DFT results

We ran LAK on r2SCAN geometries on a Ga atom (bonded to 4 O; 3.17 Å from the defect) at an O vacancy holding one H (charge -1; as H on metal; the missing O was bonded to 2 Ga and 1 Zn; nearest metals Zn at 1.8 Å, Ga at 1.8 Å, Ga at 2.4 Å, Ga at 3.0 Å and Ga at 3.2 Å) in Ga-Zn-O in the amorphous phase (Ga:Zn at. ratio 2:1) (remark: such values missed their lab check; a learned potential made the glass; it may ionize in a larger cell; metals trap two of the electrons) and found that its ⁷¹Ga C_Q is 15.3 MHz.
When a Ga atom (bonded to 4 O; 2.61 Å from the defect) at an O vacancy (charge 0; the missing O was bonded to 1 In and 2 Ga; nearest metals Ga at 1.4 Å, In at 1.7 Å, Ga at 2.6 Å, Ga at 3.5 Å and Ga at 3.5 Å) in amorphous In-Ga oxide (In:Ga = 1:5) is calculated with LAK on r2SCAN geometries (remark: such values missed their lab check; a learned potential made the glass; includes a lasting rearrangement of the glass), the ⁷¹Ga C_Q is -17.2 MHz.
We ran LAK on r2SCAN geometries on a Ga atom (bonded to 4 O; 3.32 Å from the defect) at interstitial H (charge +1; as a hydroxyl; nearest metals Ga at 2.4 Å, Zn at 2.6 Å, Ga at 2.7 Å, Ga at 3.3 Å and In at 3.4 Å) in amorphous mixed oxide of indium, gallium and zinc in the atomic proportions 1:2:1 (remark: such values missed their lab check; a learned potential made the glass; the sign means little, as η is near 1) and found that its ⁷¹Ga C_Q is -11.5 MHz.
We ran r²SCAN on a Ga atom (bonded to 4 O; 2.87 Å from the defect) at an O vacancy holding two H (charge 0; as two H on metals; the missing O was bonded to 3 Ga; nearest metals Ga at 1.8 Å, Ga at 1.9 Å, Ga at 2.0 Å, Ga at 2.8 Å and Ga at 3.2 Å) in Ga2O3 (amorphous) (remark: such values missed their lab check; a learned potential made the glass) and found that its ⁷¹Ga C_Q is 13.5 MHz and its η (EFG) is 0.44.
We ran LAK on r2SCAN geometries on a Ga atom (bonded to 4 O; 3.64 Å from the defect) at an O vacancy holding one H (charge +1; as H on metal; the missing O was bonded to 1 Ga and 3 Zn; nearest metals Zn at 1.7 Å, Zn at 2.0 Å, Ga at 2.1 Å, Zn at 2.9 Å and Ga at 3.4 Å) in amorphous Ga-Zn oxide (Ga:Zn = 1:1) (remark: such values missed their lab check; a learned potential made the glass) and found that its ⁷¹Ga C_Q is -12.7 MHz.
We ran LAK on r2SCAN geometries on a Ga atom (bonded to 5 O; 2.95 Å from the defect) at an O vacancy with one H 3.4 Å away (charge +1; as H on metal; the missing O was bonded to 1 In and 3 Ga; the metals nearest to the vacant site are Ga at 1.8 Å, Ga at 2.0 Å, Ga at 2.2 Å, In at 2.7 Å and Ga at 3.3 Å) in amorphous In-Ga oxide (In:Ga = 1:2) (remark: such values missed their lab check; a learned potential made the glass) and found that its ⁷¹Ga C_Q is 11.2 MHz.
When a Ga atom (bonded to 5 O; 3.32 Å from the defect) at an O vacancy (charge +2; the missing O was bonded to 1 In, 2 Ga and 1 Zn; nearest metals In at 2.4 Å, Ga at 2.5 Å, Zn at 2.7 Å, Ga at 2.8 Å and Zn at 3.2 Å) in amorphous mixed oxide of indium, gallium and zinc in the atomic proportions 1:4:1 is calculated with HSE06 on r2SCAN geometries (remark: such values missed their lab check; a learned potential made the glass; includes a lasting rearrangement of the glass), the ⁷¹Ga C_Q is -13.6 MHz.
We ran r²SCAN on a Ga atom (bonded to 4 O at 1.82 to 1.86 Å) in Ga-Zn-O in the amorphous phase (Ga:Zn at. ratio 5:1) (defect-free, quenched sample 8) (remark: such values missed their lab check; a learned potential made the glass; the sign means little, as η is near 1) and found that its ⁷¹Ga C_Q is -15.5 MHz and its η (EFG) is 0.99.